Calculated properties

| Compound | System | Theory | Remark | Magnetic moment within the OH's atomic spheres (at 50.85 fs) [μB] | Magnetic moment within the OH's atomic spheres (at 64.22 fs) [μB] |
|---|---|---|---|---|---|
| rearranged form of amorphous HfO2 with F, then modified (added HF: 0.8 per nm²) | recoil ejection of OH from the surface, OH launched as a whole with 11.13 eV along the outward normal, its O having 2 bonds to surface Hf and lying 2.52 Å below the outermost atom, 1.19 nm² surface cell, T = 0 K, single trajectory | r2SCAN molecular dynamics | a learned potential made the glass | 0.53 | 0.54 |